{"compound": "cubic perovskite BaFeO3", "method": "PBEsol+DMFT", "largest local d moment surviving at long times in the paramagnet [Bohr magnetons]": 3.815, "maximum instantaneous local moment of a d shell [Bohr magnetons]": 3.969}
{"compound": "Y3AgPd2Si2Ge", "space_group": "Amm2, No. 38", "method": "PBEsol+DMFT", "largest local d moment surviving at long times in the paramagnet [Bohr magnetons]": 0.034, "maximum instantaneous local moment of a d shell [Bohr magnetons]": 0.768, "ratio of the quasiparticle effective mass to the band mass": 1.011}
{"compound": "ScV2Ga4", "space_group": "I4/mmm", "system": "at 8 GPa", "method": "PBEsol+DMFT", "largest local d moment surviving at long times in the paramagnet [Bohr magnetons]": 0.259, "maximum instantaneous local moment of a d shell [Bohr magnetons]": 1.895, "ratio of the quasiparticle effective mass to the band mass": 1.243}
{"compound": "NiAgIr3", "space_group": "Cm", "method": "PBEsol+DMFT", "largest local d moment surviving at long times in the paramagnet [Bohr magnetons]": 0.194, "maximum instantaneous local moment of a d shell [Bohr magnetons]": 1.053, "ratio of the quasiparticle effective mass to the band mass": 1.208}
{"compound": "Ba4Hf3TiO11", "space_group": "P4mm, No. 99", "method": "PBEsol+DMFT", "largest local d moment surviving at long times in the paramagnet [Bohr magnetons]": 0.965, "maximum instantaneous local moment of a d shell [Bohr magnetons]": 1.447}
{"compound": "CoNi2Cd", "space_group": "P4/mmm, No. 123", "method": "PBEsol+DMFT", "largest local d moment surviving at long times in the paramagnet [Bohr magnetons]": 1.367, "maximum instantaneous local moment of a d shell [Bohr magnetons]": 1.769, "ratio of the quasiparticle effective mass to the band mass": 3.633}
{"compound": "Ti3RuCoCu", "space_group": "P4mm", "method": "PBEsol+DMFT", "largest local d moment surviving at long times in the paramagnet [Bohr magnetons]": 0.304, "maximum instantaneous local moment of a d shell [Bohr magnetons]": 1.651, "ratio of the quasiparticle effective mass to the band mass": 1.273}
{"compound": "BaLaRu2O6", "space_group": "P4/mmm, No. 123", "method": "PBEsol+DMFT", "largest local d moment surviving at long times in the paramagnet [Bohr magnetons]": 0.784, "maximum instantaneous local moment of a d shell [Bohr magnetons]": 1.578, "ratio of the quasiparticle effective mass to the band mass": 1.896}